Computed values

At the PBE0 level, cubic potassium borohydride [F-43m] shows a bandgap calculated with the PBE0 hybrid functional of 8.18 eV.

At the PBE0 level, HgZnPO4 [P-1] shows a bandgap calculated with the PBE0 hybrid functional of 5.18 eV.